Interstitial lithium (Li_i) diffusion in molybdenum mononitride (Pnma, orthorhombic) (axes b < c < a) was studied in r²SCAN, where its q_Bader(Li) at the transition state equals 0.80 e, its Li magnetic moment at the saddle point equals 0 μ_B, its V_rel (saddle point) equals 10.6 Å³, its d_min(Li-N) at the TS equals 1.73 Å and its d_min(Li-Mo) at the TS equals 1.97 Å.

Li on Zn's site next to a vacancy of Se in zinc-blende ZnSe (F-43m) (charge -1, atom: Li with 3 Se at 2.47 Å, part of the defect) was studied in r²SCAN (remark: the vacancy's electrons may be shared out unevenly), where its net Bader charge on Li in the ground state equals 0.86 e.